| Formula | Symmetry | observed | Theory | Remark | Result |
|---|---|---|---|---|---|
| InIrO4 | P2/c, no. 13 | - | r2SCAN+rVV10 | - | maximum atomic magnetic moment μ_max 0.69 μB; magnetization 0.00 T; magnitude of the spin polarisation P at the Fermi energy 0.00 %; energy of the lowest non-ferromagnetic order relative to the ferromagnetic state -18 meV per magnetic atom |
| Ca16NiO32Si7(111) slab | P1, no. 1 | - | DFT-r2SCAN | - | E_surf 0.95 J/m² |
| La2Zr2O7 | Fd-3m | density = 5.94 g/cm³ | DFT-r2SCAN | - | theoretical density 6.01 g/cm^3; energy relative to the most stable decomposition products -57 meV atom⁻¹; cohesive energy of the solid 7.36 eV atom⁻¹ |
| Sr3MoN4 | C2/c | - | DFT-r2SCAN | - | theoretical density 4.58 g/cm^3; energy relative to the most stable decomposition products -67 meV atom⁻¹; cohesive energy of the solid 4.90 eV atom⁻¹ |
| Cl6Pb2Sr | Pnma, no. 62 | - | DFT-r2SCAN | - | calculated energy band gap 4.49 eV |
| Sr2CoWO6 (strontium cobalt tungstate) | C2/m, no. 12 | - | r2SCAN+U (on a learned potential's structures, which DFT didn't relax again where its forces were small, with any size correction from that potential's own relaxations) | here with no correction for the supercell's size | diffusion barrier of interstitial copper along the most favourable path 0.572 eV |
| Er2GeRh3(01-12) slab | R-3m, no. 166 | - | DFT-r2SCAN | - | r2SCAN Ead(H2O) -1.21 eV; r2SCAN Ead(NH3) -1.25 eV; E_ads(H2O) − E_ads(NH3) (r2SCAN) 0.038 eV |
| C16Ta8Tm7V | P-1, no. 2 | - | DFT-PBEsol | - | volume 12.1 Å^3/atom |